Computed values

We ran HSE12s on TiMoSi4C6 (Pmm2) and found that its electronic density of states near the Fermi level (within about 0.4 eV) is 0.156 states/eV per atom.

We ran SOGGA11 on Ge4SSe7 (P3m1) (on the lattice of Sn4SSe7) and found that its electronic density of states near the Fermi level (within about 0.4 eV) is 0.489 states/eV per atom.

We ran DFT (r2SCAN) on W5TiN6 (P-6m2) and found that its electronic density of states near the Fermi level (within about 0.4 eV) is 0.426 states/eV per atom.

We ran DFT (PBEsol) on Ru3RhSn8 (P422) and found that its electronic density of states near the Fermi level (within about 0.4 eV) is 0.571 states/eV per atom, its Voigt–Reuss–Hill shear modulus is 66.66 GPa, its Young's modulus (Voigt–Reuss–Hill average) is 171.5 GPa, its highest phonon frequency at q = 0 for the cell used in the calculation is 236.0 1/cm, its E_mix (ref. RuSn2 and RhSn2, both I4/mcm) is -3.220 meV per atom and its ν_VRH is 0.286.

We ran DFT (PBEsol) on Ag5Au (Pmmm) and found that its electronic density of states near the Fermi level (within about 0.4 eV) is 0.257 states/eV per atom and its highest phonon frequency at q = 0 for the cell used in the calculation is 173.3 1/cm.

We ran DFT (PBEsol) on TaPbSe2 (P-6m2) and found that its electronic density of states near the Fermi level (within about 0.4 eV) is 0.410 states/eV per atom and its highest phonon frequency at q = 0 for the cell used in the calculation is 278.7 1/cm.

We ran HSEsol on LaAgMg3In2 (P-4m2) and found that its electronic density of states near the Fermi level (within about 0.4 eV) is 0.369 states/eV per atom, its Voigt–Reuss–Hill shear modulus is 35.61 GPa, its Young's modulus (Voigt–Reuss–Hill average) is 87.25 GPa, its highest phonon frequency at q = 0 for the cell used in the calculation is 238.4 1/cm, its E_mix (ref. LaAgIn5 and LaAgMg5, both P4/mmm) is -104.4 meV per atom and its ν_VRH is 0.225.

We ran DFT (LDA) on SrPdAuGe2 (F222) and found that its electronic density of states near the Fermi level (within about 0.4 eV) is 0.444 states/eV per atom.

When YScP (I4/mmm) is calculated with hybrid DFT (HSE06), the electronic density of states near the Fermi level (within about 0.4 eV) is 0.747 states/eV per atom.

We ran WC on HgO2 (Pa-3) (pressure: 15 GPa) and found that its electronic density of states near the Fermi level (within about 0.4 eV) is 0.241 states/eV per atom.

We ran hybrid DFT (HSE06) on PdIn (R-3m) and found that its electronic density of states near the Fermi level (within about 0.4 eV) is 0.260 states/eV per atom.

When Sc9Hf2Zr (Immm) (uniaxial ε_[010] = -2.25%, ε⊥ = 0) is calculated with DFT (PBEsol), the electronic density of states near the Fermi level (within about 0.4 eV) is 1.430 states/eV per atom, the strain energy per atom is 2.815 meV per atom and the uniaxial stress σ (positive in tension) is -2.140 GPa.